crystal  symmetry  system  theory  remark  result
CsNiI3  P63/mmc  (10-11) surface, ending in I (out of CsI) over Ni, CsI and 2 I and, on the other side, ending in Cs (out of CsI) over 2 I, Ni, 2 I, CsI and Ni  r2SCAN+U+rVV10  -  mean E_surf 0.29 J m⁻²; energy of filled surface states above the top of the valence band 0.31 eV; offset of the empty surface band minimum below the bulk CBM 0.20 eV; mean tensile surface stress τ (in-plane average) 0.1 N/m
NiSi2  Fm-3m  dilute Pt solute  DFT-r2SCAN  it replaces Si  solution energy at the solubility limit -0.10 eV; misfit volume ΔV -0.9 Å³ per solute atom
CuCsS4  #19  substitutional nitrogen on the sulfur site, 4a (0.15, 0.36, 0.85)  r2SCAN+rVV10 with HSE06 band edges  -  zero-phonon transition energy for hole capture by the q = -1 defect 1.64 eV; reorganisation energy λ for hole capture by a centre of charge -1 0.52 eV; avg. phonon energy (h⁺ capture at q = -1) 34 meV; lower bound on the Huang–Rhys factor S for hole capture in charge state -1 15.0; classical hole capture barrier (q = -1) 0.61 eV; photoluminescence peak energy for radiative recombination of a valence-band hole with the defect in charge state -1 1.12 eV
chalcopyrite AlInAs2  -  substitutional carbon on the arsenic site  DFT-HSE06  -  (0/-) acceptor level above the valence band 0.04 eV; (0/-) acceptor level below the conduction band 1.60 eV
B2 HgHo(1 1 1) surface  -  terminated by Hg over Ho  DFT-r2SCAN  -  workfunction 3.86 eV
Ba4P2O(0 1 0) surface  #64  terminated by Ba over P, from the bulk band edges  DFT-HSE06  -  ionization potential (IP) 3.36 eV
Au2BaP4  #70  barium vacancy migration, ion charge: 2, path: the easiest  r2SCAN on a learned potential's paths  -  E_m 2.73 eV
maricite-type VMgAgO4  -  silver vacancy defect  r2SCAN with HSE06 band edges  further charges may be stable  ZPL of the conduction-band-to-defect transition (initial charge state 0) 3.17 eV; Franck–Condon relaxation energy on electron trapping by the 0 charge state 0.86 eV; average phonon energy for electron capture in charge state 0 59 meV; Huang–Rhys factor (lower bound) for electron capture in the 0 charge state 14.5; classical electron capture barrier ΔE_b (initial charge 0) 1.57 eV; PL peak position for radiative electron capture by the 0 charge state 2.32 eV
FeLa3SiS7(11-20) surface  #173  terminated by La over La and S, from the bulk band edges  DFT-r2SCAN  -  electron affinity χ 2.10 eV
V2FeAg3O8(1 0 0) surface  #15  terminated by AgO (out of AgVO2) over VO (out of AgVO2) and O  r2SCAN+U  -  outward relaxation of surface O atoms relative to the slab center -0.09 Å; outward relaxation of surface Ag atoms relative to the slab center -0.45 Å
RhTeBr  P3m1  -  r2SCAN+rVV10  -  atomic volume 25.1 Å³/atom
silver subfluoride (Ag2F)  -  dilute Al solute  DFT-r2SCAN  it replaces Ag  solution energy at the solubility limit 5.02 eV; misfit volume ΔV 8.4 Å³ per solute atom
Rb2TbScTe4  P2/m  Mg on Tb's site, in the growth that favours it most  r2SCAN+rVV10 with HSE06 band edges  further charges may be stable  formation energy at the VBM for charge state 0 0.86 eV; formation energy at the VBM for charge state -1 0.98 eV
Ba3As2O8(10-11) surface  #166  terminated by half a layer of Ba over Ba and O  DFT-r2SCAN  -  energy of filled surface states above the top of the valence band 0.22 eV; azimuthally averaged tensile surface stress 0.6 N/m
VGaO4  #12  vanadium vacancy defect, at the allowed chemical potentials that minimize its formation energy  r2SCAN with HSE06 band edges  -  formation energy at the VBM for charge state -5 18.06 eV
rutile GeO2  -  diffusion of interstitial indium, q=+3  DFT-HSE06  In r2SCAN a form with the displaced host atom further from the guest, or the host further rearranged, lies up to 0.5 eV below the lowest compact form  E_m along [0 0 1] 0.89 eV